First-principles data

cluster of 6 Re atoms on Rh(111) (energetically best arrangement flat on the substrate) was studied in PBEsol, where its d_min(Re-Re) in the cluster equals 2.51 Å, its d_min to surface Rh equals 2.47 Å, its net Bader charge of the cluster equals 1.21 e, its net spin magnetization of the cluster by Hirshfeld partitioning equals 0.0 Bohr magnetons and its cluster adhesion energy referenced to the unrelaxed gas-phase cluster in its supported shape (positive means bound) equals 21.71 eV.

Within LAK with a full core hole on r2SCAN geometries, an O atom (neighbours Zn at 1.96 Å (which has 4 O), Zn at 2.09 Å (4 O), Zn at 2.10 Å (4 O), In at 2.21 Å (5 O); 3.03 Å from the defect) at an O vacancy (charge +2; the missing O was bonded to 4 Zn; nearest metals Zn at 2.0 Å, Zn at 2.4 Å, Zn at 2.8 Å, Zn at 2.8 Å and Zn at 3.1 Å) in amorphous oxide of In and Zn in the atomic ratio 1:2 (spectrum broadened by 1 eV, photon energies calibrated using the experimental ZnO peak) (remark: such values missed their lab check; a learned potential made the glass; includes a lasting rearrangement of the glass) is found to have an O K-edge onset energy (σ = 0.25 Mb) of 531.50 eV, an O K-edge XAS centroid (528–548 eV) of 538.22 eV, a photon energy of the 1st of 4 absorption maxima at the oxygen K edge of 533.6 eV, an energy position of oxygen K-edge XANES peak 2 of 4 of 537.1 eV, an O K-edge XAS peak energy E_peak (3rd of 4) of 542.8 eV and an energy of the 4th of 4 peaks in the oxygen K-edge X-ray absorption spectrum of 545.2 eV.